reduced-density amorphous InGaZnO4 (ρ = 4.75 g cm⁻³), In atom (bonded to 5 O; 3.41 Å from the defect) at interstitial H (charge -1; as H on metal; nearest metals Ga at 1.6 Å, In at 2.6 Å, Zn at 2.7 Å, In at 3.4 Å and Ga at 3.6 Å)
functional: r2SCAN meta-GGA
remark: such values missed their lab check, which had only other elements; a learned potential made the glass; usually not the lowest form at this charge
quadrupole coupling C_Q of ¹¹⁵In: 281 MHz
field-gradient asymmetry η: 0.17